Calculations on Si on Al's site in Al3Zr [I4/mmm] (the 4d Al site, D023 structure) with r²SCAN yield a relaxation volume V_rel calculated with a supercell of 200 lattice sites of -3.8 Å³, a nearest defect atom–Al distance of 2.82 Å and a net atomic charge of the Si defect atom from Bader analysis of -1.49 e.
With r2SCAN on r2SCAN+rVV10 geometries, we obtain for the reaction Al-O + H2O → Al-OH + H-O of one molecule with one Al-O bond in amorphous MgAl2O4 network (single 1.83 Å bond picked for low TS energy, attacked Al 4-fold coordinated by O, leaving O 3-fold coordinated by Al with its other bonds at 112° and 131° to this one) (remark: not checked against measurements; a learned potential made the glass; other bonds change too; the search is unsure in glasses with a metal; includes a lasting rearrangement of the glass) an energy of the pre-reaction complex relative to the gas-phase molecule and the bare glass of 0.06 eV.
Calculations on the gas-phase dissociation Zn(NEt2)2 → Zn(NEt2) + NEt2 with B2GP-PLYP-D3(BJ)//ωB97X-D3(BJ) (remark: not checked against measurements) yield a bond strength (BDE, 0 K) of 3.17 eV.
Calculations on an O atom (bonded to 2 Ga and 1 Zn; 3.51 Å from the defect) at an O vacancy holding one H (charge +1; as H on metal; the missing O was bonded to 1 In, 1 Ga and 1 Zn; nearest metals Zn at 1.8 Å, In at 2.2 Å, Ga at 2.7 Å, Zn at 3.3 Å and Zn at 3.7 Å) in amorphous In-Ga-Zn oxide (In:Ga:Zn = 1:3:2) with r²SCAN (remark: such values missed their lab check; a learned potential made the glass) yield an electric quadrupole coupling constant C_Q of the O-17 nucleus of 5.17 MHz and an asymmetry parameter η of the electric field gradient tensor of 0.39.
With PBE0-D3(BJ)//ωB97X-D3(BJ), we obtain for the gas-phase reaction HfCpCl3 + Si(OCH3)(OSiH3)3 → Hf(OSi(OSiH3)3)Cl3 + cyclo[CH(CH3)CHCHCHCH] (second reactant: a molecular model of a methoxy group; surface modeled: silica) (remark: not checked against measurements; another of the model's groups binds in the highest saddle, which may lie too low) a Δ‡H at 298 K (singlet PES, referenced to separated reactants) of 232.7 kJ mol⁻¹.
With transition-state theory with Eckart tunneling on PBE0-D3(BJ)//ωB97X-D3(BJ), we obtain for the gas-phase reaction Si(CH3)3(N(CH3)2) + Si(OH)(NH2)3 → Si(CH3)3(OSi(NH2)3) + HN(CH3)2 (second reactant: a molecular model of a silanol on nitride; surface modeled: silicon nitride) (remark: not checked against measurements) a log10(k∞/cm³ molecule⁻¹ s⁻¹) at 100 °C of -24.7, a log10(k∞/cm³ molecule⁻¹ s⁻¹) at 200 °C of -23.1, a log10(k∞/cm³ molecule⁻¹ s⁻¹) at 300 °C of -22.1 and a log10(k∞/cm³ molecule⁻¹ s⁻¹) at 400 °C of -21.4.
With PBEsol on HSE06 geometries, we obtain for an As dangling bond (backed by one Al, one Ga and one In) (charge +1; 0.9 Å into the In0.5Ga0.5As from the interface; nearest its centre are As at 0.0 Å, As at 2.5 Å and Ga at 2.6 Å) in a stack of As-terminated In0.5Ga0.5As(001) capped with Al2O3 (remark: atoms' shifts narrowly missed their lab check; one small model of the interface; the alloy is an ordered stand-in; atoms move off their sites; the defect has rebonded away from its first site) an initial-state contribution to the defect-induced As 3d binding-energy shift of an atom 0.0 Å from the defect's center of 0.45 eV, an initial-state contribution to the defect-induced As 3d binding-energy shift of an atom 2.5 Å from the defect's center of 1.27 eV, an initial-state contribution to the defect-induced Ga 2p binding-energy shift of an atom 2.6 Å from the defect's center of 0.23 eV, an initial-state contribution to the defect-induced In 3d binding-energy shift of an atom 2.8 Å from the defect's center of 0.08 eV, an initial-state contribution to the defect-induced Al 2p binding-energy shift of an atom 2.9 Å from the defect's center of 0.38 eV and an initial-state contribution to the defect-induced Al 2p binding-energy shift of an atom 3.0 Å from the defect's center of 0.37 eV.
With HSE06 on r2SCAN+rVV10 geometries, we obtain for polar orthorhombic (Pca21) HfO2 with Ba on 3.12% of the cation sites and compensating vacancies on 1.56% of the O sites ((111) film at -3% biaxial strain, one quasi-random Hf31BaO63 cell, uniform polarization reversal through the tetragonal structure) (remark: the tetragonal structure is no minimum here, so the path may pass by others) a theoretical band-gap energy (at the transition state) of 4.74 eV.
With rev-vdW-DF2, we obtain for atomic Cl adsorbed on Rh(211) precovered with 7.5 O per nm² (1.07 nm² cell) (remark: this method missed its lab check on clean surfaces) a binding energy to the surface (negative if bound) of -3.15 eV and a ΔΔE_ads vs. clean surface (positive = weaker binding) of 0.73 eV.
With DD-r2SCAN, we obtain for a Co dopant on a Si site (CoSi) in 4H-SiC [P6_3mc, No. 186] (ground-state structure at each charge state q) (remark: the spin is unsure; not checked against measurements) an ε(1−/2−) − Ev of 2.07 eV, a d(ET − EV)/dp, -1/-2 level of 10 meV/GPa and a d(EC − ET)/dp, -1/-2 level of -7 meV/GPa.
Calculations on [In(NH3)(OH)(H2O)4]²⁺(aq) (S = 0 state in an octahedral environment) with B3LYP-D4/C-PCM with no outer waters yield an indium–nitrogen bond distance for the ammine ligand of 2.225 Å, an In–OH bond length of 2.056 Å, a distance from In to the nearest coordinated water oxygen of 2.262 Å and a max. indium–water bond length r(In–Ow) of 2.276 Å.
Calculations on a single Cl atom inserted into amorphous Ta36Si14N50 (in one cell, at the highest saddle of the easiest endless path, with nearby atoms Si 2.12, N 2.29, Ta 2.45, Ta 2.85, Ta 3.09 Å away, without zero-point energy) with RPBE on rescaled r2SCAN geometries (remark: not checked against measurements; the glass itself settled at a site, which makes this unsure; for H in metallic glasses such barriers are mostly above the measured ones; a learned potential made the glass) yield a diffusion activation energy of 3.75 eV.
Calculations on TaN [P-6m2] (WC-type structure, in uniaxial strain normal to (0001), lateral lattice held) with r²SCAN (remark: past the first instability in r2SCAN) yield a normal stress σ along the in-plane [2-1-10] direction at the highest point of the stress-strain curve (σ > 0 in tension) of 9.22 GPa, a normal stress along the in-plane direction transverse to [2-1-10] at the highest stress (tensile positive, compressive negative) of 9.22 GPa, a shortest Ta–N bond length at peak stress among bonds present in the unstrained crystal of 2.56 Å and a d_max(Ta–N) at peak stress over pairs that are neighbors at zero strain of 2.56 Å.
With rev-vdW-DF2//r2SCAN+rVV10, we obtain for the reaction SiH2Cl* → SiHCl* + H* (decomposition of an adsorbed fragment; the group's H moves to a surface Ge atom that is three or more bonds from its site, and its Si atom bonds to a surface Ge atom that is three or more bonds from its site) at the two atoms of one dimer (Ge-SiH2Cl and Ge-Cl) on (001)-(2×1) surface of Si with a Ge surface layer one atom thick, clean away from the reaction site (2.36 nm² supercell) (remark: r2SCAN+rVV10 missed its lab check on barriers; a lower path may exist; a state with two lone dangling bonds may have a lower, spin-polarized form; other bonds change too) a reverse reaction barrier of 0.55 eV.
With transition-state theory on r2SCAN+rVV10, we obtain for the reaction MoCl5 → MoCl4* + Cl* at a full inhibitor layer of (dimethylamino)trimethylsilane (bound by SiMe3(NMe2) → SiC5H14N* + ½ H2; 1.9 per nm²), less one molecule per cell, on Ru(0001) (clean surface) (1.57 nm² supercell, gas pressure 10 Pa) (remark: not checked against measurements; other bonds change too; with estimated vibrations) a log kb (base 10, backward reaction, s⁻¹) at 400 °C of 6.4.
With r²SCAN, we obtain for an O vacancy with added N near the interface of amorphous Al2O3 on amorphous In3GaZn2O8 (6.7 Å into the amorphous In3GaZn2O8 from interface 2) (remark: one site in one model; the glass itself may hold the carrier; includes a wider rearrangement of the stack; an unsure charge correction; the same calculation in HSE06 missed its lab check) a thermodynamic transition level ε(+4/+2) relative to the valence band maximum of amorphous In3GaZn2O8 of 0.66 eV and a thermodynamic transition level ε(+4/+1) relative to the valence band maximum of amorphous In3GaZn2O8 of 0.71 eV.